First-principles data

Calculations on an O atom (bonded to 1 In, 1 Ga and 2 Zn; 2.53 Å from the defect) at interstitial H (charge -1; as H on metal; nearest metals Zn at 1.7 Å, In at 1.9 Å, Zn at 2.4 Å, In at 3.1 Å and Ga at 3.5 Å) in amorphous InGaZnO4 with r2SCAN (remark: not checked against measurements; a learned potential made the glass; usually not the lowest form at this charge; without the cell's charged background, about 0.2 eV higher per unit of positive charge; with the core hole its sign may differ) yield an initial-state ΔBE(O 1s) vs. the O mean in the defect-free film of -0.58 eV and a defect-induced initial-state shift in the O 1s binding energy of the same atom of -0.39 eV.